We ran TASK on an O vacancy near the interface of amorphous Al2O3 on β-Ga2O3(-201) (5.0 Å into the amorphous Al2O3 from interface 1) (remark: one site in one model; a metastable level in HSE06; the same calculation in HSE06 missed its lab check) and found that its (+1/0) defect level above E_V of β-Ga2O3 is 3.71 eV.
We ran r²SCAN on an O vacancy near the interface of amorphous SiO2 on β-Ga2O3(010) (2.4 Å into the β-Ga2O3 from interface 1, at a site bonded to 4 Ga) (remark: one site in one model; the same calculation in HSE06 missed its lab check) and found that its (+2/0) defect level above E_V of β-Ga2O3 is 2.42 eV.